DFT results

compound	case	theory	remark	result
clean (100)-oriented TiN surface	Cl atom (bonded to Ti of the surface) of reacted SiH2Cl2 (split into ClH2Si (on Ti) and Cl (on Ti)), coverage 0.86 × 10¹⁴ cm⁻²	r2SCAN+rVV10	other products may be lower	bond length Cl-Ti (to the surface) 2.35 Å; height above the adsorbate-free surface's top heavy atom 2.4 Å
CNH on Co(0001)	-	rev-vdW-DF2	-	net Bader charge on the adsorbate -0.44 e; work function change on adsorption (one adsorbate per 0.85 nm²) -0.26 eV; highest harmonic wavenumber of the adsorbate 3401 cm-1
amorphous SiO2 with 4.1 OH per nm²	surface O atom (bonded to Si, and to Si of the adsorbate; 0.4 Å below the adsorbate-free surface's top heavy atom) beside the adsorbed product of the step O-Si(OEt)3* + H2O → O-Si(OH)(OEt)2* + EtOH (earlier: Si(OEt)4 binds at O-H and loses OEt as EtOH), coverage 0.69 per nm²	r2SCAN ΔSCF on r2SCAN+rVV10 geometries	its lab check passed, but had no case like this; one small patch, and a learned potential made the glass; the surface is metastable, as it has a lower form; the product may have lower forms	core-level O 1s binding energy (from the vacuum level of the adsorbate-free surface, calibrated to one measured line) 537.97 eV; core-level O 1s binding-energy shift (relative to the substrate's own line) -0.24 eV; initial-state part of the O 1s shift (relative to the substrate's own line) -0.29 eV; final-state (screening) part of the O 1s shift (relative to the substrate's own line) 0.05 eV
beta-gallia	Ga_{i}, total magnetization (μB): 1 for q = +2, 0 for q = +1	DD-r2SCAN	one charge is never the lowest (negative U); such values missed their lab check	vertical emission energy if radiative (electron capture at charge +2) 0.11 eV; vertical photoionization energy (electron release from charge +1) 2.62 eV